With DFT-LDA, we obtain for MoSnTe4 (P3m1) a density of states within about 0.2 eV of the Fermi level of 0.655 states/eV per atom. Calculations on CCOC (I4/mmm) with r2SCAN meta-GGA yield a density of states within about 0.2 eV of the Fermi level of 0.116 states/eV per atom. Calculations on GaGe2SbTe5 (P3m1) (+1% biaxial strain in the (0001) plane) with vdW-DF-C09 (remark: doubtful) yield a density of states within about 0.2 eV of the Fermi level of 0.238 states/eV per atom. With WC, we obtain for ZrTi2PtSi4 (Pm) (-1.5% biaxial strain in the (001) plane) a density of states within about 0.2 eV of the Fermi level of 0.541 states/eV per atom. With DFT (PBEsol), we obtain for ClNa2PRb2 (R-3m) (remark: doubtful) a density of states within about 0.2 eV of the Fermi level of 0.249 states/eV per atom. Calculations on LaGdV2O6 (P4/mmm) with r2SCAN meta-GGA (remark: not the ground state; doubtful) yield a density of states within about 0.2 eV of the Fermi level of 0.641 states/eV per atom and a spin polarisation near the Fermi level of 33.82 %. With DFT-LDA, we obtain for ordered Zr0.5Ti0.5N (Pmmn) a density of states within about 0.2 eV of the Fermi level of 0.335 states/eV per atom. With WC, we obtain for a sheet of HfTaS2Se2 a density of states within about 0.2 eV of the Fermi level of 0.339 states/eV per atom.